DFT results

Compound & Theory & Remark & Result \\
\hline
Pb on 1L 1T-HfS2 (one adsorbed atom) & rev-vdW-DF2 & the same calculation in r2SCAN+rVV10 missed its lab check on barriers & minimum activation energy for surface diffusion by hopping 0.355 eV \\
isolated Ag adatom on an α-Al2O3(0001) slab hydroxylated to 15.3 bridging OH per nm² & r²SCAN+rVV10 & this method missed its lab check on barriers & minimum activation energy for surface diffusion by hopping 0.185 eV; hopping barrier in the direction with the second-lowest diffusion barrier 0.376 eV \\
Mn monomer on Rh(110) & r²SCAN+rVV10 & this method missed its lab check on barriers; the slab's magnetism may be an artefact & minimum activation energy for surface diffusion by hopping 0.299 eV; hopping barrier in the direction with the second-lowest diffusion barrier 1.244 eV; exchange diffusion barrier with a surface atom 0.656 eV \\
Ti monomer on Ir(110) & RPBE & the same calculation in r2SCAN+rVV10 missed its lab check on barriers & minimum activation energy for surface diffusion by hopping 0.382 eV; hopping barrier in the direction with the second-lowest diffusion barrier 1.270 eV; exchange diffusion barrier with a surface atom 0.769 eV \\
a single Pt adatom on monolayer MoS2 under 1.5% of biaxial tension & DFT-PBEsol & the same calculation in r2SCAN+rVV10 missed its lab check on barriers & minimum activation energy for surface diffusion by hopping 0.728 eV \\
one Mn adatom on the Mo(110) surface biaxially compressed by 3% & RPBE & not checked against measurements & minimum activation energy for surface diffusion by hopping 0.250 eV \\
single Si atom adsorbed on clean NiAl(110) & rev-vdW-DF2 & the same calculation in r2SCAN+rVV10 missed its lab check on barriers & minimum activation energy for surface diffusion by hopping 0.468 eV; hopping barrier in the direction with the second-lowest diffusion barrier 0.627 eV \\
single Os atom adsorbed on clean RuAl(110) & rev-vdW-DF2 & the same calculation in r2SCAN+rVV10 missed its lab check on barriers & minimum activation energy for surface diffusion by hopping 1.096 eV \\
single Fe adatom on clean NiSi(010) (Pnma setting with b as the shortest axis) & r²SCAN+rVV10 & this method missed its lab check on barriers; probably depends on the cell's size; functionals disagree on its spin; the thin slab distorts; the surface is metastable, as it has a lower form & minimum activation energy for surface diffusion by hopping 1.015 eV; hopping barrier in the direction with the second-lowest diffusion barrier 1.700 eV \\
single Pt atom adsorbed on clean TiC(100) & r²SCAN+rVV10 & this method missed its lab check on barriers & minimum activation energy for surface diffusion by hopping 0.461 eV \\
a single Ru adatom on monolayer WSe2 under 1.5% of biaxial tension & rev-vdW-DF2 & the same calculation in r2SCAN+rVV10 missed its lab check on barriers & minimum activation energy for surface diffusion by hopping 1.083 eV \\
one Pd atom adsorbed on a monolayer of h-BN & DFT-PBEsol & the same calculation in r2SCAN+rVV10 missed its lab check on barriers & minimum activation energy for surface diffusion by hopping 0.230 eV \\
one Al adatom on the Cu(111) surface biaxially compressed by 3% & r²SCAN+rVV10 & not checked against measurements & minimum activation energy for surface diffusion by hopping 0.042 eV \\
C monomer on W(211) & r²SCAN+rVV10 & this method missed its lab check on barriers; the program warned about an electronic state; the slab's magnetism may be an artefact & minimum activation energy for surface diffusion by hopping 0.810 eV; hopping barrier in the direction with the second-lowest diffusion barrier 1.030 eV \\
Cl monomer on Hf(0001) & DFT-PBEsol & the same calculation in r2SCAN+rVV10 missed its lab check on barriers & minimum activation energy for surface diffusion by hopping 0.180 eV \\
single Os atom adsorbed on clean MgO(100) & HSE06//r²SCAN+rVV10 & the same calculation in r2SCAN+rVV10 missed its lab check on barriers; functionals disagree on its spin & minimum activation energy for surface diffusion by hopping 0.565 eV \\